- clean Ru(0001), reaction Ru(EtCp)2 → C14H17Ru* + H* (by C-H scission; Ru(EtCp)2 = bis(ethylcyclopentadienyl)ruthenium) at a full inhibitor layer of pivalic acid (bound by tBuCOOH → C5H9O2* + ½ H2; 3.8 per nm²), less one molecule per cell,, in-plane cell area 1.57 nm²: r2SCAN+rVV10 (remark: an unconfirmed saddle; the inhibitors move aside, over an unknown barrier) qB(reacting Ru, TS) from Bader charge analysis 0.12 e, qB(reacting C, TS) from Bader charge analysis -0.18 e, qB(reacting H, TS) from Bader charge analysis -0.09 e